Calculated properties

crystal & method & net spin moment [Bohr magnetons per atom] \\
\hline
B33 nickel titanium & r2SCAN meta-GGA & 0.00 \\